DFT results

Ru4Ir5 in I4/mmm, (411) surface
functional: r²SCAN
E_surf: 3.03 J m-2